First-principles data

Crystal, Case, Functional, Remark, Result
mono-H-terminated Si(100)-(2×1) (one H bonded to each dimer atom), "etch step (*Ge)2(*SiH)SiF + HF(g) + H2O(g) → (*Ge)(*SiH)SiF2 + *GeH + H2O(g) (HF breaking the Si-Ge back bond, with H2O as the proton's relay; Ge in place of two of the site's Si neighbours), 1.18 nm² cell", r2SCAN+rVV10, the saddle covers only a later part of the step, Si-F separation at the saddle point (bond formed in the reaction) 1.65 Å; O-H separation at the saddle point (bond formed in the reaction) 0.98 Å; Ge-H separation at the saddle point (bond formed in the reaction) 1.92 Å; F-H separation at the saddle point (bond broken in the reaction) 1.69 Å; O-H separation at the saddle point (bond broken in the reaction) 1.14 Å; Si-Ge separation at the saddle point (bond broken in the reaction) 3.14 Å
β-Si3N4(0001) with 6.0 NH2 and 6.0 NH per nm², "etch step (*N)2(*NH)Si(OCH3) + HF(g) → (*N)2SiF(OCH3)···*NH2 (HF adding across the Si-N back bond (to *NH)), 1.50 nm² cell", r2SCAN+rVV10, -, Si-F distance at the transition state (a bond that the reaction forms) 2.24 Å; N-H distance at the transition state (a bond that the reaction forms) 1.03 Å; scissile F–H bond length in the transition structure 1.69 Å; lower-bound value of the transition structure's imaginary frequency 236 1/cm
a-SiO2 with 4.1 F atoms/nm², "etch step (*O)2SiF2 + COF2(g) → (*O)SiF3 + *OCOF (COF2 breaking the Si-O back bond), at the Si that starts bonded to F at 1.56, F at 1.58, O at 1.60 and O at 1.61 Å, whose 1.61 Å bond breaks, 1.45 nm² cell", r2SCAN+rVV10, "one patch of a glass that a learned potential made; one site of one small amorphous model; the surface is metastable, as it has a lower form", Si-F distance at the transition state (a bond that the reaction forms) 1.87 Å; O-C distance at the transition state (a bond that the reaction forms) 1.64 Å; scissile F–C bond length in the transition structure 1.68 Å; scissile Si–O bond length in the transition structure 1.76 Å; lower-bound value of the transition structure's imaginary frequency 311 1/cm
Si0.5Ge0.5(100)-(2×1):H (one H per dimer atom), "etch step (*GeH)(*Si)2SiH + HF(g) → (*Si)2SiHF + *GeH2 (HF breaking the Si-Ge dimer bond), at the Si that starts bonded to H at 1.49, Si at 2.35, Si at 2.36 and Ge at 2.46 Å, whose 2.46 Å bond breaks, 1.22 nm² cell", r2SCAN+rVV10, one random arrangement of the alloy, Si-F distance at the transition state (a bond that the reaction forms) 2.11 Å; Ge-H distance at the transition state (a bond that the reaction forms) 2.08 Å; scissile F–H bond length in the transition structure 1.00 Å; scissile Si–Ge bond length in the transition structure 3.08 Å; lower-bound value of the transition structure's imaginary frequency 293 1/cm